formula & symmetry & case & theory & E$_{vac}$ − E$_{CBM}$ [eV] \\
\hline
rhombohedral ZnGeN$_2$ & R3m & (11$\bar{2}$0) face, 6.4 Å thick film & r2SCANh & 4.61 \\
trigonal InGa$_2$As$_2$Sb & P3m1 & (11$\bar{2}$0) face, 6.3 Å thick film & DFT (LDA) & 4.76 \\